Calculations on an O atom (of a hydroxyl; neighbours Zn at 1.97 Å (which has 5 O), In at 2.13 Å (6 O); H at 0.984 Å; 0.98 Å from the defect) at interstitial H (charge +1; as a hydroxyl; nearest metals Zn at 2.3 Å, In at 2.6 Å, Ga at 2.6 Å, Zn at 2.7 Å and In at 3.0 Å) in melt-quenched amorphous InGaZnO4 (quench rate 270 K/ps) with LAK ΔSCF on r2SCAN geometries (remark: a learned potential made the glass; without the cell's charged background, about 0.2 eV higher per unit of positive charge) yield a core-level O 1s binding-energy shift (relative to its element's mean in the defect-free film) of 0.46 eV.